* CdCs2O6SSe (#166), R-3m configuration, 100% heteroatomic pairs: r2SCAN energy relative to the R3m ordering 2.091 meV atom⁻¹
* GaAlAs2 (F-43m): revPBE (remark: doubtful: it includes the strain energy of another functional's geometry) energy relative to the R3m ordering -0.037 meV atom⁻¹